* HfSiO4 (space group I41/amd), Gd on Hf's site, in the growth that favours it most, with chemical potentials relative to the elements of -8.08 eV for Gd and -9.21 eV for Hf: r²SCAN with HSE06 band edges + a polaron self-interaction correction (remark: the guest's 4f shell is frozen; not checked against measurements) ΔEf(q = 0) with the Fermi energy at the VBM 2.38 eV